DFT results

Li5Mn3N3 (#189); r²SCAN; formation energy: -0.5 eV per atom
VWHg (#129), (001) face; r²SCAN; work function: 4.5 eV
Ge3Se5F2 (#2); G0W0 from r²SCAN; calculated band gap by G0W0: 2.87 eV
Sc5Pd4Pt5ZnSn4 (#82); r²SCAN; formation energy: -1.0 eV per atom
Ba3Ca3CuSb2 (#189), (11-21) face; r²SCAN; surface energy: 0.5 J/m²
Ta3VP4 (#25), (012) face; r²SCAN; surface energy: 2.5 J/m²
InAl2Sb3 (#186); r²SCAN+rVV10; shear modulus: 28 GPa; Young's modulus: 72 GPa
La6MoSb2 (#189), (11-20) face; r²SCAN; surface energy: 0.7 J/m²
full-Heusler YPd2Sn; r²SCAN; formation energy: -0.9 eV per atom
TcTe7S4O27F (#1), compare: mixture; RPBE; volume in RPBE: 17.56 Å³ per atom; formation energy in RPBE: -0.981 eV per atom; largest moment on an atom in RPBE: 2.15 μB
Ga3O4 (#186); r²SCAN; calculated band gap: 1.9 eV
NaTa4Bi (#129); r²SCAN; bulk modulus: 61 GPa
AlMoS3 (R-3); HSE06; calculated least direct gap: 1.41 eV; calculated band gap with spin-orbit coupling: 0.81 eV
Mg3NiTi4N8 (#115); r²SCAN; formation energy: -1.4 eV per atom
CmBO3 (#167); r²SCAN; calculated least direct gap: 4.08 eV
Sr2Nb2O7 (Fd-3m); r²SCAN; bulk modulus: 158 GPa
Zn3AsTe2 (#1); r²SCAN+rVV10; density: 5.80 g/cm³; energy above competing phases: 75 meV/atom; cohesive energy: 2.53 eV/atom
LaInAs (P4/nmm); r²SCAN+rVV10; formation energy: -1.2 eV per atom
NaCdInI4 (#62); HSE06; calculated least direct gap: 2.54 eV; calculated band gap with spin-orbit coupling: 2.41 eV
gold dioxide (#136); r²SCAN+rVV10; shear modulus: 54 GPa; Young's modulus: 149 GPa
Ni2Cu2Zn3Ge (#224), (211) face, non-spin-polarized; r²SCAN; surface energy: 1.4 J/m²
LiMgTiSbO6 (#146); r²SCAN; shear modulus: 71 GPa; Young's modulus: 180 GPa
TlAlTeO6 (P321), (10-11) surface; r²SCAN (remark: may be polar); surface energy: 1.1 J/m²
SnGe9 (#13), (011) face; r²SCAN+rVV10; surface energy: 1.2 J/m²
La6Pd16In7 (#225), (100) face; r²SCAN; surface energy: 1.2 J/m²
PuGeO4 (I41/a); r²SCAN+U; largest atomic moment: 3.59 μB; magnetisation: 0.00 T; lead of parallel spins over the best other order: -4 meV per magnetic atom
Zr6SiSb2 (P-62m); r²SCAN; bulk modulus: 122 GPa
Hf3Rh2Pb2 (#139); r²SCAN; formation energy: -0.5 eV per atom
MoGaGe2 (#139); r²SCAN+rVV10; shear modulus: 64 GPa; Young's modulus: 164 GPa
Hf4CN2 (#12); r²SCAN; shear modulus: 136 GPa; Young's modulus: 339 GPa
Al4RhF15 (#155); r²SCAN; net magnetic moment: 0.0 μB per atom
Heusler ScPd2Al (#225), neutral Va_{Pd}; r²SCAN with the RPA's correction; energy of a vacancy of Pd with the RPA's correction: 1.69 eV